Simulation summary

the gas-phase reaction GeMe3(NiPr2) → GeHMe3 + iPrN=CMe2 was studied in PBE0-D3(BJ), where its imaginary frequency of the transition state (absolute value) equals 822 1/cm, its dTS(C-H), breaking bond equals 1.423 Å, its dTS(Ge-N), breaking bond equals 2.353 Å and its forming Ge-H bond length in the transition state equals 1.737 Å.